Within DFT-r2SCAN, a Ga atom (neighbours O at 1.81, 1.83, 1.89 and 1.89 Å; nearest metal In at 2.98 Å; 2.45 Å from the defect) at an O vacancy (charge +2; the missing O was bonded to 2 In and 1 Zn; nearest metals In at 2.2 Å, Ga at 2.4 Å, Zn at 2.7 Å, Ga at 3.0 Å and In at 3.0 Å) in amorphous InGaZnO4 (remark: such values missed their lab check; a learned potential made the glass) is found to have a ⁷¹Ga quadrupole coupling constant (C_Q) of -22.8 MHz and a η (EFG) of 0.39.

Within HSE06 on r2SCAN geometries, a Ga atom (bonded to 5 O at 1.80 to 2.22 Å) in amorphous Ga2O3 (non-defective cell, melt-quench realization 4) (remark: such values missed their lab check; a learned potential made the glass) is found to have a ⁷¹Ga quadrupole coupling constant (C_Q) of -30.4 MHz.